Computed values

[PBEsol ΔSCF on HSE06 geometries] pseudomorphic Al0.25Ga0.75N/GaN(0001), Al atom (bonded to 3 N at 1.87 to 1.91 Å; 1.9 Å from the defect's centre; 1.0 Å into the Al0.25Ga0.75N from the interface at the N face (000-1) of GaN) at an N vacancy (charge 0; spin moment 1 μB; 1.6 Å into the Al0.25Ga0.75N from the interface at the N face (000-1) of GaN) in a stack (remark: atoms' shifts narrowly missed their lab check; one small model of the interface; the alloy is an ordered stand-in; includes a move of the unpaired electrons, which photoemission may not show; the frozen core made Al's shifts 12% off in test molecules): final-state relaxation contribution to the Al 2p BE shift vs. the same atom with no defect = -0.62 eV